First-principles data

amorphous SiO$_2$ with 4.1 OH/nm², reaction FC6H4NH2 → C6H5FN* + H* (by N-H scission, opening one of the surface's Si-O bonds), surface cell area 1.45 nm², p = 10 Pa; transition-state theory on ωB97M-V//r²SCAN+rVV10 (remark: r2SCAN+rVV10 missed its lab check on sticking probabilities; one patch of a glass that a learned potential made; the product can fall back, so it assumes a further step that takes 1 s; the slab has a lower form; with estimated vibrations); log10 of the net rate per site in s⁻¹ at 150 °C, ignoring competing reactions: -9.3; log10 of the net rate per site in s⁻¹ at 250 °C, ignoring competing reactions: -9.4; log10 of the net rate per site in s⁻¹ at 350 °C, ignoring competing reactions: -10.3; log10 of the net rate per site in s⁻¹ at 450 °C, ignoring competing reactions: -10.8
bare TiN(100), reaction SiMe2(NMe2)2 → SiMe2(NMe2)* + NMe2* (SiMe2(NMe2)2 = bis(dimethylamino)dimethylsilane), 1.16 nm² cell, gas at 10 Pa; transition-state theory on r²SCAN+rVV10 (remark: this method missed its lab check on sticking probabilities; the product can fall back, so it assumes a further step that takes 1 s); log10 of the net rate per site in s⁻¹ at 150 °C, ignoring competing reactions: -0.9; log10 of the net rate per site in s⁻¹ at 250 °C, ignoring competing reactions: -1.8; log10 of the net rate per site in s⁻¹ at 350 °C, ignoring competing reactions: -3.6; log10 of the net rate per site in s⁻¹ at 450 °C, ignoring competing reactions: -5.2